DFT results

- Hf2SnSSe5 (Cm): SCAN+rVV10 (remark: doubtful: it includes the strain energy of another functional's geometry) E_f -1.1 eV per atom